[HSE06 on r2SCAN+rVV10 geometries] polar orthorhombic HfO2 (space group Pca2_1) with 3.12% of the cations replaced by Sr and 3.12% by W, stress-free, one quasi-random Hf30SrWO64 cell, lowest unconstrained path found for polarization reversal in 32 formula units: computed VBM–CBM gap (at the transition state) = 4.34 eV
[PBEsol on r2SCAN+rVV10 geometries] yttrium substituted on the hafnium site at the 180° domain wall on (010) in ferroelectric Pca2_1 Hf0.5Zr0.5O2, with the tetragonal pattern kept and the polar layers in register, cations ordered in planes that alternate along c, at -2% biaxial strain across the polar axis, charge -1, defect at (0, 0, 0) of the non-polar parent's cell, one defect per 53 Å² of wall (remark: not checked against measurements; uncorrected for its images' field, which can attract the wall): abs(E_domain 1 − E_domain 2) of the defect = 0.007 eV
[transition-state theory on ωB97M-V//r2SCAN+rVV10 with a CCSD(T) cluster correction] H-covered Ge(001)-2×1, reaction Ga(CH3)3(g) + H* → Ga(CH3)2* + CH4(g) (exchange with a surface group; the two bonds swap partners) at a surface Ge atom, 2.56 nm² cell (remark: not checked against measurements): log10 of the number of barrier crossings per second per free site from the gas at 1 Torr, 300 °C = -5.1, log10 of the number of barrier crossings per second per free site from the gas at 1 Torr, 400 °C = -4.2, log10 of the number of barrier crossings per second per free site from the gas at 1 Torr, 500 °C = -3.5, log10(k/s⁻¹) from the adsorbed state at 300 °C = 2.1, log10(k/s⁻¹) from the adsorbed state at 400 °C = 3.5, log10(k/s⁻¹) from the adsorbed state at 500 °C = 4.6
[harmonic transition-state theory on RPBE//rev-vdW-DF2] dissociation of adsorbed Si2Cl6 into adsorbed SiCl2SiCl3 and Cl on Si/Ti-terminated C54 TiSi2(131) (a < b < c setting) (remark: the saddle is mainly another motion than the bond's breaking; the reactant is unbound in this method, so this means little): decadic logarithm of the forward rate coefficient in s⁻¹ at 200 °C = 9.6, decadic logarithm of the forward rate coefficient in s⁻¹ at 300 °C = 10.1, decadic logarithm of the forward rate coefficient in s⁻¹ at 400 °C = 10.4
[r2SCAN+rVV10] initially bare rutile GeO2(110), after replacing 3.7 O per nm² by S, reaction O(surface) + H2S(g) → S(surface) + H2O(g), 1.07 nm² cell (remark: not checked against measurements; a rebuilt layer, which a real surface needn't reach; sensitive to the slab's thickness): coverage-averaged reaction energy, 0 → this coverage = 0.20 eV, mean energy of reaction for raising the coverage from 2.8 per nm² to this value = 0.40 eV
[r²SCAN] zinc-blende GaAs (space group F-43m), As on Ga's site next to N on As's site, in its lowest form at each charge: P_min (q = 0), lowest principal value of the elastic dipole tensor P_ij (P > 0 for expansion) = -13.8 eV, intermediate eigenvalue of the elastic dipole tensor in charge state 0 (positive for lattice expansion) = -13.8 eV, largest eigenvalue of the defect force-dipole tensor at charge 0 (positive when the defect expands the lattice) = 4.5 eV
[BEEF-vdW on rev-vdW-DF2 geometries] Re(0001) (clean surface), ordered monolayer of the thiol C4H10S (R-SH → RS* + ½ H2, R = butyl), 3.81 molecules per nm², 1 per cell (remark: not checked against measurements): grafting energy per molecule from the vapour onto the ungrafted surface (favourable when negative) = -1.89 eV, work function of the bare surface = 5.23 eV
[optB88-vdW//rev-vdW-DF2] Zn(C2H5)2 on C2H5-precovered Rh(111) (5.0 C2H5/nm²), 1.01 nm² cell (remark: the same calculation in rev-vdW-DF2 missed its lab check on clean surfaces; an adsorbed state may be short-lived; only a state on top of the layer, and a chemisorbed one may have been missed): adsorption energy (negative values indicate binding) = -0.73 eV
[HSE06] α-quartz SiO2, interstitial K, charge 0, spin 1/2, about C1 symmetry, nucleus: O with 2 Si at 1.60 to 1.75 Å and 1 K at 2.76 Å, 1.75 Å from the atom with the most spin (remark: this charge is never the stable one): net p-electron spin within the atom's projector augmented-wave sphere = 0.084 electrons
[r2SCAN on r2SCAN+rVV10 geometries] (2×2)-O_hcp/Ru(0001) at θ_O = 0.25, surface Ru atom (bonded to 9 Ru, and to 2 C of the adsorbate; 1.2 Å below the adsorbate-free surface's top heavy atom) beside intact adsorbed CpH, coverage 0.99 per nm² (remark: a bond of the surface opens): net Bader charge of the ruthenium atom in the ground state = 0.11 e, final-state Bader charge of Ru, including the core-hole charge = -0.21 e
[HSE06 on r2SCAN geometries] non-crystalline In-Ga oxide of metal composition In:Ga = 2:1, O atom (bonded to 3 In at 2.05 to 2.13 Å), defect-free, quenched sample 4 (remark: such values missed their lab check; a learned potential made the glass): nuclear quadrupole coupling constant C_Q of ¹⁷O = 5.23 MHz
[r2SCAN+rVV10//rev-vdW-DF2] reaction Si2H6* → 2 SiH3* on Ni/Si-terminated NiSi(010) (axes b < a < c) (remark: the same calculation in rev-vdW-DF2 missed its lab check): transition-state level on the energy profile, with the gas-phase reactant as zero = -1.37 eV
[one-shot HSE06 on r2SCAN+rVV10 orbitals and geometries] freestanding HfO2 membrane with (001) faces and 6 cation layers, derived from the monoclinic P21/c polymorph, 2×1 cell, bare, doped with 1 Mg for Hf and 1 O vacancy per 53 Å² cell, dopants in the outermost cation layer (remark: not checked against measurements): Mg solution energy with rocksalt MgO as source and monoclinic HfO2 as sink = 0.016 eV per Mg
[DD-PBE0 on HSE06 geometries] theta-Al2O3, pair made of N on the O site and Hf on the Al site, charge -1, spin 1/2, on the Al site with 6 O at a mean 1.93 Å and the O site with 4 Al at a mean 1.93 Å, about Cs symmetry, nucleus: Al with 6 O at 1.80 to 1.97 Å, 3.06 Å from the atom with the most spin, mean of 2 alike: ²⁷Al C_Q = -4.92 MHz, Voronoi spin population of the atom = 0.009 electrons
[optB86b-vdW on r2SCAN geometries] HfC (space group Fm-3m), Si migration by the vacancy mechanism, on C's site, paired with a vacancy of C (remark: not checked against measurements): solute–vacancy binding enthalpy at 0 K (positive when the pair is bound) = 0.13 eV
[rev-vdW-DF2//r2SCAN+rVV10] fluorinated monoclinic HfO2(-111) surface at a F coverage of 18.3 nm⁻², etch step *HfF4 + *O + HF(g) + HF(g) → *HfF4-F + *O-H + HF(g) (HF splitting its H-F bond over HfF4 and O, with a second HF as the proton's relay), at a site where one Hf atom starts bonded to O at 1.96, O at 1.98, O at 2.22, F at 2.01, F at 2.05, F at 2.14, F at 2.34 Å, 1.31 nm² cell (remark: not checked against measurements; the product is barely a minimum; the surface is metastable, as it has a lower form): barrier for the reverse step, starting from the adsorbed products = 0.00 eV